Relaxed structures from a DFT study of Al on W's site beside a vacancy of Se in free-standing monolayer 2H-WSe2

They can include metastable forms and reference structures, such as a clean host or a free molecule. Learned potentials proposed many of the starting structures, and made any amorphous part.

A slab (AlSe71W35, charge +2, net moment 1 μB), relaxed in r2SCAN+rVV10:
107
Lattice="19.7951 0 0 -9.8975 17.143 0 0 0 19" pbc="T T F"
Se -8.104 16.125 7.732
Se 8.103 16.125 7.731
Se -1.666 4.842 7.787
Se 1.666 4.842 7.787
Se -6.571 13.283 7.845
Se 6.57 13.283 7.845
Se 9.897 13.256 7.801
Se -4.88 16.169 7.825
Se 4.879 16.169 7.824
Se 3.283 1.918 7.853
Se 6.597 1.925 7.878
Se 9.897 1.914 7.881
Se 13.197 1.925 7.877
Se 16.511 1.918 7.852
Se 4.95 4.778 7.886
Se 8.25 4.764 7.896
Se 11.544 4.764 7.896
Se 14.844 4.778 7.885
Se -3.311 7.637 7.889
Se 0 7.643 7.894
Se 3.311 7.637 7.889
Se 6.599 7.615 7.887
Se 9.897 7.606 7.885
Se 13.195 7.615 7.887
Se 8.238 10.443 7.874
Se 11.556 10.443 7.874
Se -4.939 10.465 7.874
Se -1.647 10.486 7.88
Se 1.646 10.485 7.88
Se 4.938 10.465 7.873
Se -3.285 13.322 7.876
Se -0.001 13.336 7.876
Se 3.284 13.322 7.875
Se -1.638 16.197 7.883
Se 1.637 16.197 7.883
Se 0 1.772 8.36
Al 9.897 16.485 9.308
W 6.592 0.008 9.536
W 13.202 0.009 9.535
W 4.929 2.866 9.537
W 14.866 2.867 9.536
W -1.704 3.093 9.492
W 1.703 3.092 9.493
W 0 5.688 9.533
W -6.585 11.407 9.538
W -3.3 11.423 9.549
W 3.299 11.423 9.548
W 6.584 11.407 9.538
W 9.897 11.406 9.525
W 8.26 14.203 9.474
W 11.535 14.203 9.474
W -4.945 14.288 9.523
W -1.644 14.286 9.546
W 1.643 14.286 9.546
W 4.944 14.288 9.522
W -6.51 17.118 9.474
W 6.509 17.118 9.473
W 9.897 0.017 9.552
W 8.249 2.854 9.556
W 11.545 2.854 9.556
W -3.278 5.72 9.552
W 3.277 5.72 9.553
W 6.593 5.719 9.56
W 9.897 5.718 9.562
W 13.201 5.719 9.559
W -1.66 8.59 9.551
W 1.659 8.59 9.551
W 4.957 8.579 9.556
W 8.25 8.555 9.554
W 11.544 8.555 9.554
W 14.837 8.579 9.556
W 0 11.437 9.551
Se -8.24 16.238 11.082
Se 8.239 16.238 11.081
Se 3.192 1.898 11.151
Se 6.574 1.91 11.21
Se 9.897 1.907 11.23
Se 13.22 1.91 11.209
Se 16.603 1.898 11.15
Se 4.937 4.764 11.211
Se 8.246 4.76 11.225
Se 11.549 4.76 11.225
Se 14.857 4.764 11.21
Se -3.305 7.632 11.218
Se 0 7.626 11.197
Se 3.304 7.633 11.219
Se 6.599 7.621 11.229
Se 9.897 7.616 11.231
Se 13.195 7.621 11.229
Se -4.949 10.481 11.223
Se -1.65 10.487 11.222
Se 1.649 10.487 11.222
Se 4.949 10.481 11.223
Se 8.248 10.47 11.206
Se 11.546 10.47 11.206
Se -6.612 13.331 11.182
Se -3.306 13.337 11.204
Se 0 13.341 11.221
Se 3.305 13.337 11.204
Se 6.611 13.332 11.181
Se 9.897 13.314 11.18
Se -4.937 16.186 11.2
Se -1.654 16.199 11.208
Se 1.654 16.199 11.208
Se 4.936 16.186 11.199
Se -1.629 4.806 11.269
Se 1.628 4.806 11.269

A slab (AlSe71W35, charge +2, net moment 3 μB), relaxed in r2SCAN+rVV10:
107
Lattice="19.7951 0 0 -9.8975 17.143 0 0 0 19" pbc="T T F"
Se 3.324 1.918 7.826
Se 16.471 1.918 7.828
Se -1.675 4.817 7.797
Se 1.674 4.817 7.796
Se -6.547 13.277 7.818
Se 6.547 13.278 7.818
Se 9.897 13.307 7.824
Se -8.107 16.122 7.751
Se 8.106 16.123 7.751
Se -4.872 16.171 7.814
Se 4.872 16.171 7.815
Se 6.61 1.925 7.861
Se 9.898 1.917 7.867
Se 13.184 1.925 7.863
Se 4.956 4.782 7.874
Se 8.252 4.771 7.878
Se 11.543 4.771 7.879
Se 14.838 4.782 7.876
Se -3.309 7.631 7.875
Se -0.001 7.621 7.888
Se 3.308 7.631 7.874
Se 6.6 7.62 7.87
Se 9.898 7.618 7.875
Se 13.195 7.62 7.872
Se -4.938 10.462 7.868
Se -1.644 10.474 7.868
Se 1.643 10.474 7.867
Se 4.938 10.463 7.867
Se 8.242 10.459 7.862
Se 11.553 10.458 7.863
Se -3.279 13.32 7.864
Se 0 13.33 7.863
Se 3.279 13.32 7.864
Se -1.632 16.195 7.863
Se 1.632 16.195 7.864
Se 0 1.787 8.353
Al 9.897 16.621 9.323
W 6.608 0.006 9.521
W 9.897 0.016 9.536
W 13.187 0.006 9.522
W 4.949 2.867 9.525
W 8.253 2.861 9.54
W 11.542 2.861 9.541
W 14.846 2.867 9.527
W 1.758 3.038 9.491
W 18.037 3.037 9.492
W -3.284 5.725 9.545
W 0 5.675 9.532
W 3.284 5.725 9.543
W 6.601 5.726 9.544
W 9.897 5.722 9.547
W 13.194 5.726 9.546
W -1.659 8.578 9.541
W 1.659 8.578 9.541
W 4.955 8.571 9.543
W 8.244 8.568 9.54
W 11.551 8.568 9.541
W 14.839 8.571 9.545
W -6.589 11.42 9.527
W -3.291 11.419 9.536
W 0 11.43 9.538
W 3.291 11.419 9.535
W 6.589 11.42 9.527
W 9.897 11.427 9.516
W -8.184 14.205 9.472
W 8.183 14.205 9.472
W -4.945 14.285 9.511
W -1.64 14.287 9.531
W 1.639 14.287 9.531
W 4.944 14.284 9.511
W -6.492 17.139 9.464
W 6.491 17.139 9.465
Se 9.897 13.354 11.147
Se -8.226 16.234 11.069
Se 8.226 16.233 11.07
Se 3.25 1.892 11.163
Se 6.592 1.91 11.196
Se 9.897 1.91 11.213
Se 13.202 1.91 11.198
Se 16.545 1.892 11.164
Se -1.641 4.783 11.249
Se 1.642 4.783 11.248
Se 4.949 4.767 11.198
Se 8.249 4.766 11.211
Se 11.545 4.765 11.212
Se 14.846 4.767 11.2
Se -3.304 7.629 11.212
Se 0 7.611 11.189
Se 3.304 7.629 11.211
Se 6.601 7.624 11.217
Se 9.897 7.626 11.212
Se 13.194 7.624 11.218
Se -4.947 10.479 11.205
Se -1.646 10.479 11.211
Se 1.646 10.479 11.21
Se 4.946 10.478 11.204
Se 8.251 10.482 11.195
Se 11.544 10.482 11.195
Se -6.583 13.326 11.193
Se -3.298 13.336 11.189
Se 0 13.337 11.205
Se 3.297 13.335 11.189
Se 6.582 13.325 11.193
Se -4.925 16.188 11.185
Se -1.647 16.197 11.197
Se 1.646 16.197 11.197
Se 4.924 16.188 11.186

A slab (AlSe71W35, charge +2, net moment 1 μB), relaxed in r2SCAN+rVV10:
107
Lattice="19.7951 0 0 -9.8975 17.143 0 0 0 19" pbc="T T F"
Se -8.101 16.11 7.746
Se 8.099 16.109 7.745
Se -1.668 4.835 7.802
Se 1.666 4.834 7.802
Se -6.55 13.273 7.84
Se 6.548 13.273 7.84
Se 9.897 13.288 7.83
Se -4.872 16.17 7.827
Se 4.87 16.17 7.828
Se 3.301 1.927 7.856
Se 6.604 1.925 7.883
Se 9.897 1.918 7.897
Se 13.19 1.926 7.883
Se 16.493 1.926 7.856
Se 4.955 4.779 7.896
Se 8.249 4.768 7.908
Se 11.545 4.768 7.908
Se 14.838 4.778 7.896
Se -3.31 7.634 7.899
Se -0.001 7.643 7.898
Se 3.308 7.635 7.898
Se 6.599 7.616 7.897
Se 9.897 7.611 7.905
Se 13.195 7.616 7.897
Se 8.24 10.449 7.888
Se 11.554 10.449 7.888
Se -4.939 10.461 7.894
Se -1.646 10.483 7.888
Se 1.644 10.483 7.888
Se 4.937 10.46 7.893
Se -3.281 13.323 7.887
Se -0.001 13.334 7.888
Se 3.279 13.323 7.887
Se -1.634 16.198 7.889
Se 1.633 16.198 7.889
Se -0.001 1.757 8.255
Al 9.896 16.619 9.297
W 6.598 0.008 9.542
W 13.195 0.007 9.543
W 4.94 2.867 9.541
W 14.854 2.867 9.542
W -1.67 3.053 9.477
W 1.668 3.052 9.477
W -0.001 5.69 9.536
W 9.897 11.422 9.538
W 8.201 14.197 9.483
W 11.592 14.198 9.483
W -4.948 14.29 9.53
W 4.947 14.29 9.53
W -6.502 17.128 9.469
W 6.5 17.127 9.47
W 9.897 0.014 9.562
W 8.245 2.858 9.568
W 11.548 2.858 9.568
W -3.279 5.721 9.564
W 3.278 5.721 9.563
W 6.595 5.724 9.572
W 9.897 5.715 9.576
W 13.199 5.724 9.572
W -1.66 8.589 9.56
W 1.658 8.588 9.56
W 4.956 8.568 9.57
W 8.241 8.562 9.569
W 11.552 8.562 9.569
W 14.838 8.568 9.57
W -6.592 11.418 9.551
W -3.293 11.423 9.56
W -0.001 11.433 9.561
W 3.291 11.423 9.559
W 6.59 11.418 9.551
W -1.643 14.291 9.556
W 1.641 14.29 9.556
Se 3.185 1.909 11.149
Se 16.609 1.909 11.149
Se -8.245 16.245 11.064
Se 8.243 16.243 11.065
Se 6.575 1.908 11.22
Se 9.897 1.909 11.238
Se 13.219 1.908 11.221
Se 4.936 4.759 11.221
Se 8.243 4.761 11.239
Se 11.55 4.761 11.24
Se 14.858 4.76 11.221
Se -3.299 7.625 11.232
Se -0.001 7.617 11.204
Se 3.298 7.625 11.231
Se 6.597 7.62 11.247
Se 9.897 7.62 11.24
Se 13.197 7.621 11.247
Se -4.947 10.479 11.229
Se -1.648 10.484 11.234
Se 1.646 10.483 11.234
Se 4.946 10.479 11.229
Se 8.25 10.478 11.22
Se 11.544 10.478 11.22
Se -6.593 13.331 11.207
Se -3.304 13.341 11.212
Se -0.001 13.34 11.229
Se 3.302 13.341 11.212
Se 6.591 13.331 11.207
Se 9.896 13.347 11.17
Se -4.939 16.196 11.203
Se -1.654 16.2 11.22
Se 1.652 16.2 11.22
Se 4.937 16.195 11.203
Se -1.622 4.786 11.255
Se 1.621 4.785 11.254

A slab (AlSe71W35, net moment 1 μB), relaxed in r2SCAN+rVV10:
107
Lattice="19.7951 0 0 -9.8975 17.143 0 0 0 19" pbc="T T F"
Se -8.106 16.12 7.746
Se 8.105 16.119 7.747
Se -1.667 4.821 7.831
Se 1.666 4.821 7.831
Se 9.897 13.267 7.836
Se -4.88 16.171 7.849
Se 4.879 16.171 7.849
Se 3.302 1.927 7.867
Se 6.602 1.922 7.901
Se 9.897 1.915 7.915
Se 13.192 1.922 7.901
Se 16.492 1.927 7.867
Se 4.951 4.778 7.912
Se 8.248 4.766 7.924
Se 11.547 4.766 7.924
Se 14.843 4.778 7.913
Se -3.306 7.635 7.91
Se -0.001 7.643 7.906
Se 3.305 7.635 7.91
Se 6.597 7.616 7.917
Se 9.897 7.608 7.92
Se 13.197 7.615 7.917
Se 8.238 10.448 7.903
Se 11.556 10.447 7.903
Se -4.939 10.463 7.905
Se -1.647 10.483 7.905
Se 1.646 10.483 7.905
Se 4.938 10.462 7.905
Se -6.568 13.285 7.865
Se -3.284 13.323 7.899
Se 0 13.335 7.903
Se 3.283 13.323 7.899
Se 6.567 13.284 7.865
Se -1.635 16.196 7.904
Se 1.635 16.196 7.904
Se -0.001 1.717 8.307
Al 9.898 16.508 9.328
W -1.663 3.015 9.492
W 1.661 3.014 9.492
W -0.001 5.705 9.548
W 8.243 14.209 9.497
W 11.55 14.21 9.497
W -4.945 14.286 9.543
W 4.944 14.286 9.543
W -6.516 17.137 9.482
W 6.515 17.136 9.482
W 6.602 0.003 9.557
W 9.897 0.008 9.576
W 13.193 0.003 9.557
W 4.936 2.866 9.556
W 8.244 2.858 9.582
W 11.55 2.858 9.582
W 14.858 2.866 9.556
W -3.28 5.73 9.576
W 3.28 5.73 9.576
W 6.593 5.719 9.586
W 9.897 5.713 9.59
W 13.201 5.719 9.586
W -4.949 8.573 9.582
W -1.656 8.584 9.572
W 1.655 8.584 9.572
W 4.948 8.572 9.582
W 8.246 8.561 9.582
W 11.548 8.561 9.582
W -6.585 11.414 9.563
W -3.296 11.425 9.572
W -0.001 11.434 9.573
W 3.296 11.425 9.572
W 6.584 11.414 9.563
W 9.897 11.41 9.551
W -1.645 14.288 9.568
W 1.645 14.288 9.568
Se -8.244 16.249 11.095
Se 8.243 16.249 11.095
Se 3.201 1.903 11.163
Se 6.574 1.905 11.231
Se 9.897 1.906 11.248
Se 13.22 1.905 11.232
Se 16.594 1.903 11.164
Se 4.931 4.758 11.234
Se 14.863 4.758 11.234
Se -3.295 7.627 11.245
Se -0.001 7.617 11.219
Se 3.294 7.627 11.245
Se -4.947 10.481 11.243
Se -1.648 10.483 11.241
Se 1.647 10.483 11.241
Se 4.946 10.481 11.243
Se 8.247 10.477 11.231
Se 11.547 10.477 11.231
Se -6.609 13.339 11.206
Se -3.307 13.34 11.224
Se 0 13.34 11.238
Se 3.306 13.34 11.224
Se 6.608 13.338 11.207
Se 9.897 13.329 11.194
Se -4.948 16.194 11.208
Se -1.654 16.196 11.233
Se 1.654 16.196 11.233
Se 4.947 16.194 11.208
Se -1.619 4.777 11.254
Se 1.619 4.777 11.253
Se 8.242 4.759 11.251
Se 11.553 4.759 11.251
Se 6.595 7.62 11.253
Se 9.897 7.618 11.253
Se 13.2 7.62 11.253

A slab (AlSe71W35, net moment 3 μB), relaxed in r2SCAN+rVV10:
107
Lattice="19.7951 0 0 -9.8975 17.143 0 0 0 19" pbc="T T F"
Se -8.091 16.13 7.733
Se 8.09 16.13 7.733
Se -1.657 4.815 7.823
Se 1.657 4.814 7.823
Se 9.897 13.28 7.815
Se -4.869 16.172 7.841
Se 4.869 16.172 7.841
Se 3.293 1.929 7.866
Se 6.604 1.918 7.896
Se 9.897 1.912 7.906
Se 13.19 1.918 7.896
Se 16.501 1.929 7.867
Se 4.947 4.775 7.904
Se 8.248 4.764 7.912
Se 11.547 4.764 7.912
Se 14.848 4.775 7.904
Se -3.304 7.629 7.901
Se 0 7.635 7.907
Se 3.304 7.629 7.901
Se 6.596 7.615 7.904
Se 9.897 7.61 7.903
Se 13.198 7.615 7.904
Se -4.938 10.464 7.891
Se -1.646 10.478 7.897
Se 1.645 10.478 7.897
Se 4.937 10.464 7.891
Se 8.238 10.453 7.885
Se 11.556 10.453 7.885
Se -6.566 13.291 7.853
Se -3.281 13.321 7.889
Se 0 13.331 7.896
Se 3.28 13.321 7.889
Se 6.565 13.291 7.853
Se -1.632 16.193 7.897
Se 1.632 16.193 7.897
Se -0.001 1.774 8.212
Al 9.897 16.605 9.274
W -1.682 3.029 9.515
W 1.68 3.028 9.515
W 0 5.698 9.55
W -6.586 11.418 9.547
W 6.585 11.418 9.547
W 9.897 11.42 9.532
W 8.25 14.224 9.476
W 11.544 14.225 9.476
W -4.94 14.287 9.532
W 4.939 14.287 9.532
W -6.503 17.121 9.483
W 6.503 17.121 9.484
W 6.609 0.001 9.553
W 9.897 0.006 9.569
W 13.185 0.001 9.553
W 4.94 2.863 9.553
W 8.246 2.857 9.573
W 11.548 2.857 9.573
W 14.854 2.862 9.553
W -3.278 5.723 9.566
W 3.278 5.723 9.566
W 6.593 5.718 9.573
W 9.897 5.716 9.576
W 13.201 5.718 9.574
W -4.95 8.574 9.568
W -1.656 8.581 9.566
W 1.655 8.581 9.566
W 4.949 8.574 9.568
W 8.247 8.564 9.565
W 11.547 8.564 9.565
W -3.297 11.423 9.561
W 0 11.431 9.566
W 3.296 11.423 9.561
W -1.644 14.285 9.561
W 1.643 14.285 9.561
Se -8.256 16.261 11.066
Se 8.256 16.261 11.066
Se 3.221 1.891 11.16
Se 6.581 1.905 11.225
Se 9.897 1.907 11.24
Se 13.213 1.905 11.226
Se 16.573 1.891 11.161
Se 4.935 4.76 11.226
Se 8.244 4.762 11.239
Se 11.55 4.762 11.239
Se 14.859 4.76 11.226
Se -3.3 7.626 11.233
Se 0 7.62 11.215
Se 3.299 7.625 11.233
Se 6.598 7.623 11.237
Se 9.897 7.623 11.237
Se 13.196 7.623 11.237
Se -4.951 10.482 11.229
Se -1.65 10.481 11.233
Se 1.649 10.481 11.233
Se 4.95 10.482 11.229
Se 8.25 10.483 11.212
Se 11.545 10.483 11.212
Se -6.615 13.345 11.187
Se -3.307 13.335 11.216
Se -0.001 13.335 11.231
Se 3.306 13.335 11.216
Se 6.614 13.345 11.188
Se 9.897 13.341 11.175
Se -4.935 16.184 11.208
Se -1.65 16.192 11.228
Se 1.649 16.192 11.228
Se 4.935 16.184 11.208
Se -1.624 4.785 11.267
Se 1.623 4.784 11.267

A slab (AlSe71W35, net moment 1 μB), relaxed in r2SCAN+rVV10:
107
Lattice="19.7951 0 0 -9.8975 17.143 0 0 0 19" pbc="T T F"
Se -8.106 16.12 7.747
Se 8.106 16.12 7.747
Se -1.667 4.823 7.828
Se 1.667 4.823 7.829
Se 9.897 13.267 7.836
Se -4.881 16.172 7.849
Se 4.88 16.172 7.848
Se 3.302 1.928 7.867
Se 6.601 1.924 7.901
Se 9.897 1.916 7.915
Se 13.193 1.924 7.9
Se 16.493 1.929 7.865
Se 4.951 4.779 7.912
Se 8.248 4.767 7.924
Se 11.547 4.767 7.924
Se 14.843 4.78 7.911
Se -3.306 7.637 7.909
Se 0 7.645 7.905
Se 3.305 7.637 7.91
Se 6.597 7.617 7.917
Se 9.897 7.61 7.92
Se 13.197 7.617 7.917
Se 8.238 10.448 7.903
Se 11.557 10.449 7.903
Se -4.939 10.464 7.905
Se -1.647 10.485 7.905
Se 1.646 10.485 7.905
Se 4.938 10.464 7.905
Se -6.567 13.286 7.866
Se -3.284 13.325 7.9
Se 0 13.337 7.903
Se 3.283 13.325 7.899
Se 6.567 13.286 7.865
Se -1.636 16.197 7.904
Se 1.635 16.197 7.903
Se 0 1.715 8.306
Al 9.897 16.51 9.328
W -1.66 3.017 9.49
W 1.659 3.017 9.491
W 0 5.707 9.546
W 8.244 14.21 9.497
W 11.551 14.21 9.497
W -4.946 14.287 9.544
W 4.945 14.287 9.543
W -6.516 17.138 9.483
W 6.516 17.138 9.482
W 6.601 0.004 9.557
W 9.897 0.01 9.576
W 13.193 0.004 9.556
W 4.935 2.867 9.556
W 8.244 2.859 9.582
W 11.55 2.859 9.582
W 14.859 2.868 9.555
W -3.28 5.732 9.575
W 3.28 5.732 9.576
W 6.593 5.72 9.586
W 9.897 5.714 9.59
W 13.202 5.721 9.585
W -4.949 8.574 9.582
W -1.655 8.586 9.571
W 1.655 8.586 9.571
W 4.948 8.574 9.582
W 8.246 8.562 9.583
W 11.549 8.562 9.583
W -6.585 11.416 9.564
W -3.296 11.427 9.572
W 0 11.436 9.573
W 3.296 11.427 9.571
W 6.584 11.416 9.564
W 9.897 11.411 9.552
W -1.646 14.29 9.569
W 1.645 14.29 9.568
Se -8.245 16.25 11.096
Se 8.243 16.25 11.095
Se 3.198 1.905 11.163
Se 6.573 1.907 11.232
Se 9.897 1.908 11.248
Se 13.222 1.907 11.23
Se 16.597 1.905 11.162
Se 4.931 4.76 11.234
Se 14.864 4.76 11.233
Se -3.295 7.628 11.244
Se 0 7.618 11.218
Se 3.294 7.628 11.244
Se -4.946 10.482 11.243
Se -1.648 10.485 11.241
Se 1.647 10.485 11.241
Se 4.946 10.482 11.243
Se 8.247 10.478 11.231
Se 11.547 10.478 11.231
Se -6.609 13.34 11.207
Se -3.307 13.341 11.225
Se 0 13.342 11.238
Se 3.306 13.342 11.224
Se 6.608 13.34 11.207
Se 9.897 13.329 11.195
Se -4.948 16.196 11.209
Se -1.654 16.198 11.233
Se 1.654 16.198 11.232
Se 4.948 16.196 11.208
Se -1.619 4.779 11.251
Se 1.618 4.779 11.252
Se 8.242 4.761 11.251
Se 11.553 4.761 11.251
Se 6.594 7.621 11.253
Se 9.897 7.619 11.253
Se 13.2 7.621 11.253

A slab (AlSe71W35, net moment 5 μB), relaxed in r2SCAN+rVV10:
107
Lattice="19.7951 0 0 -9.8975 17.143 0 0 0 19" pbc="T T F"
Se 3.356 1.905 7.811
Se 16.438 1.905 7.812
Se -1.655 4.841 7.795
Se 1.654 4.841 7.795
Se -6.544 13.285 7.836
Se 6.543 13.285 7.835
Se -8.109 16.129 7.774
Se 8.108 16.13 7.774
Se -4.864 16.166 7.832
Se 4.864 16.166 7.833
Se 6.628 1.912 7.873
Se 9.897 1.91 7.886
Se 13.167 1.912 7.874
Se 4.959 4.781 7.88
Se 8.254 4.769 7.89
Se 11.541 4.769 7.891
Se 14.836 4.781 7.881
Se -3.308 7.64 7.88
Se 0 7.634 7.896
Se 3.307 7.64 7.879
Se 6.601 7.625 7.887
Se 9.897 7.623 7.893
Se 13.194 7.625 7.888
Se -4.939 10.468 7.888
Se -1.644 10.477 7.886
Se 1.643 10.477 7.885
Se 4.938 10.468 7.887
Se 8.242 10.471 7.881
Se 11.552 10.471 7.882
Se -3.274 13.318 7.883
Se 0 13.326 7.885
Se 3.274 13.319 7.882
Se 9.897 13.332 7.856
Se -1.627 16.187 7.88
Se 1.627 16.187 7.88
Se -0.001 1.831 8.238
Al 9.897 16.787 9.317
W 4.965 2.853 9.527
W 14.83 2.853 9.528
W 1.82 3.008 9.47
W 17.975 3.008 9.471
W -3.287 5.732 9.533
W 0 5.697 9.528
W 3.287 5.732 9.532
W -6.588 11.429 9.545
W 6.588 11.429 9.545
W 9.897 11.434 9.534
W -8.168 14.229 9.49
W 8.167 14.23 9.49
W -4.936 14.28 9.528
W 4.935 14.28 9.528
W -6.479 17.14 9.481
W -3.276 17.14 9.537
W 3.275 17.14 9.538
W 6.478 17.14 9.482
W 9.897 0.004 9.553
W 8.256 2.86 9.553
W 11.539 2.86 9.554
W 6.603 5.723 9.552
W 9.897 5.72 9.558
W 13.191 5.723 9.553
W -1.659 8.581 9.553
W 1.658 8.58 9.552
W 4.951 8.573 9.555
W 8.245 8.577 9.555
W 11.55 8.577 9.555
W 14.843 8.573 9.557
W -3.29 11.422 9.554
W 0 11.427 9.557
W 3.289 11.422 9.553
W -1.639 14.285 9.551
W 1.638 14.285 9.551
Se -8.242 16.26 11.069
Se 8.242 16.259 11.069
Se 3.276 1.884 11.174
Se 6.598 1.907 11.208
Se 9.897 1.908 11.223
Se 13.196 1.907 11.208
Se 16.519 1.884 11.175
Se -1.64 4.756 11.226
Se 1.639 4.756 11.225
Se 4.941 4.761 11.195
Se 8.247 4.766 11.221
Se 11.547 4.766 11.222
Se 14.853 4.762 11.196
Se -3.301 7.618 11.218
Se 0 7.609 11.197
Se 3.3 7.618 11.217
Se 6.6 7.622 11.223
Se 9.897 7.627 11.221
Se 13.194 7.622 11.224
Se -4.946 10.477 11.219
Se -1.647 10.475 11.226
Se 1.646 10.475 11.225
Se 4.946 10.477 11.218
Se 8.251 10.491 11.21
Se 11.543 10.491 11.21
Se -6.579 13.335 11.211
Se -3.295 13.333 11.208
Se 0 13.332 11.223
Se 3.294 13.333 11.208
Se 6.578 13.335 11.211
Se 9.897 13.378 11.15
Se -4.919 16.182 11.2
Se -1.643 16.192 11.217
Se 1.643 16.192 11.217
Se 4.918 16.182 11.2

A slab (AlSe71W35, charge +1), relaxed in r2SCAN+rVV10:
107
Lattice="19.7951 0 0 -9.8975 17.143 0 0 0 19" pbc="T T F"
Se -8.1 16.111 7.74
Se 8.098 16.111 7.74
Se -1.664 4.846 7.806
Se 1.663 4.847 7.805
Se 9.897 13.249 7.824
Se -4.88 16.169 7.843
Se 4.878 16.169 7.843
Se 3.277 1.927 7.878
Se 6.596 1.924 7.898
Se 9.897 1.915 7.913
Se 13.198 1.924 7.897
Se 16.517 1.927 7.877
Se 4.951 4.775 7.907
Se 8.247 4.763 7.924
Se 11.547 4.764 7.923
Se 14.843 4.775 7.906
Se -3.31 7.639 7.909
Se 3.309 7.639 7.909
Se 6.599 7.613 7.913
Se 9.897 7.603 7.916
Se 13.196 7.613 7.913
Se 0 7.658 7.9
Se 8.237 10.44 7.9
Se 11.557 10.44 7.9
Se -4.939 10.462 7.901
Se -1.648 10.491 7.901
Se 1.647 10.491 7.901
Se 4.938 10.462 7.901
Se -6.569 13.28 7.866
Se -3.285 13.325 7.898
Se -0.001 13.339 7.901
Se 3.284 13.325 7.898
Se 6.568 13.279 7.865
Se -1.638 16.199 7.906
Se 1.637 16.199 7.905
Se 0 1.715 8.286
Al 9.897 16.488 9.31
W -1.62 3.071 9.477
W 1.619 3.072 9.477
W 0 5.709 9.536
W 9.897 11.402 9.549
W 8.258 14.2 9.491
W 11.536 14.2 9.492
W -4.946 14.289 9.543
W 4.945 14.289 9.542
W -6.52 17.116 9.482
W 6.518 17.116 9.481
W 6.591 0.008 9.557
W 9.897 0.013 9.576
W 13.203 0.008 9.556
W 4.93 2.868 9.552
W 8.242 2.854 9.581
W 11.552 2.854 9.581
W 14.864 2.868 9.552
W -3.277 5.724 9.571
W 3.276 5.724 9.571
W 6.589 5.718 9.584
W 9.897 5.711 9.589
W 13.205 5.718 9.584
W -1.658 8.592 9.567
W 1.657 8.593 9.567
W 4.953 8.573 9.58
W 8.247 8.555 9.581
W 11.547 8.555 9.581
W 14.841 8.573 9.58
W -6.585 11.408 9.562
W -3.299 11.427 9.571
W 0 11.438 9.572
W 3.298 11.427 9.57
W 6.585 11.408 9.562
W -1.646 14.289 9.569
W 1.645 14.289 9.568
Se 3.155 1.914 11.142
Se 16.639 1.913 11.142
Se -8.248 16.244 11.089
Se 8.246 16.244 11.089
Se 6.564 1.908 11.232
Se 9.897 1.907 11.25
Se 13.23 1.908 11.231
Se 4.927 4.756 11.232
Se 8.24 4.757 11.25
Se 11.554 4.757 11.25
Se 14.867 4.756 11.231
Se -3.297 7.628 11.239
Se 0 7.626 11.212
Se 3.296 7.628 11.239
Se -4.947 10.479 11.244
Se -1.649 10.487 11.241
Se 1.649 10.487 11.241
Se 4.947 10.48 11.243
Se 8.247 10.47 11.23
Se 11.547 10.47 11.231
Se -6.613 13.335 11.202
Se -3.308 13.341 11.225
Se 0 13.343 11.239
Se 3.307 13.341 11.225
Se 6.612 13.335 11.202
Se 9.897 13.316 11.197
Se -4.948 16.194 11.214
Se -1.658 16.2 11.231
Se 1.657 16.2 11.231
Se 4.947 16.194 11.213
Se -1.612 4.795 11.26
Se 1.611 4.795 11.26
Se 6.595 7.618 11.254
Se 9.897 7.613 11.255
Se 13.199 7.618 11.254

A slab (AlSe71W35, charge +1, net moment 2 μB), relaxed in r2SCAN+rVV10:
107
Lattice="19.7951 0 0 -9.8975 17.143 0 0 0 19" pbc="T T F"
Se -8.105 16.13 7.742
Se 8.105 16.13 7.742
Se 3.31 1.915 7.846
Se 16.485 1.915 7.846
Se -1.673 4.827 7.805
Se 1.673 4.827 7.805
Se -6.569 13.287 7.845
Se 6.569 13.287 7.845
Se 9.897 13.269 7.813
Se -4.876 16.168 7.83
Se 4.875 16.168 7.83
Se 6.605 1.923 7.877
Se 9.897 1.914 7.884
Se 13.189 1.923 7.877
Se 4.953 4.779 7.888
Se 8.25 4.767 7.894
Se 11.544 4.767 7.894
Se 14.842 4.779 7.888
Se -3.309 7.637 7.886
Se 0 7.631 7.897
Se 3.308 7.637 7.886
Se 6.599 7.618 7.888
Se 9.897 7.611 7.887
Se 13.195 7.618 7.888
Se 8.239 10.45 7.875
Se 11.556 10.45 7.875
Se -4.939 10.465 7.877
Se -1.646 10.479 7.883
Se 1.645 10.479 7.882
Se 4.939 10.465 7.877
Se -3.283 13.32 7.876
Se 0 13.332 7.879
Se 3.283 13.32 7.876
Se -1.635 16.195 7.881
Se 1.634 16.195 7.881
Se 0 1.765 8.397
Al 9.897 16.497 9.328
W 6.603 0.006 9.536
W 13.191 0.006 9.536
W 4.943 2.865 9.538
W 14.852 2.865 9.538
W -1.737 3.051 9.498
W 1.736 3.051 9.498
W 0 5.689 9.54
W -6.586 11.413 9.538
W -3.297 11.422 9.548
W 3.297 11.422 9.548
W 6.585 11.413 9.538
W 9.897 11.411 9.526
W 8.247 14.21 9.48
W 11.547 14.209 9.48
W -4.943 14.284 9.523
W -1.645 14.286 9.546
W 1.644 14.286 9.546
W 4.942 14.284 9.523
W -6.503 17.124 9.476
W 6.502 17.124 9.476
W 9.897 0.012 9.551
W 8.25 2.859 9.555
W 11.545 2.859 9.555
W -3.285 5.733 9.555
W 3.285 5.733 9.555
W 6.597 5.721 9.558
W 9.897 5.717 9.56
W 13.197 5.721 9.558
W -1.659 8.582 9.553
W 1.658 8.582 9.553
W 4.953 8.576 9.556
W 8.248 8.562 9.553
W 11.546 8.562 9.553
W 14.841 8.576 9.556
W 0 11.433 9.551
Se -8.23 16.238 11.089
Se 8.23 16.238 11.089
Se 3.232 1.889 11.162
Se 6.585 1.909 11.21
Se 9.897 1.908 11.225
Se 13.209 1.909 11.21
Se 16.562 1.889 11.162
Se 4.943 4.765 11.21
Se 8.247 4.763 11.224
Se 11.548 4.763 11.224
Se 14.852 4.764 11.21
Se -3.305 7.634 11.223
Se 0 7.618 11.201
Se 3.304 7.634 11.223
Se 6.6 7.622 11.226
Se 9.897 7.62 11.226
Se 13.194 7.622 11.226
Se -4.949 10.481 11.22
Se -1.649 10.483 11.221
Se 1.648 10.483 11.22
Se 4.948 10.481 11.22
Se 8.248 10.475 11.205
Se 11.546 10.475 11.206
Se -6.608 13.333 11.185
Se -3.304 13.335 11.204
Se 0 13.338 11.217
Se 3.303 13.335 11.203
Se 6.607 13.332 11.185
Se 9.897 13.323 11.178
Se -4.931 16.185 11.197
Se -1.65 16.196 11.21
Se 1.65 16.196 11.209
Se 4.93 16.185 11.196
Se -1.641 4.795 11.258
Se 1.64 4.795 11.258
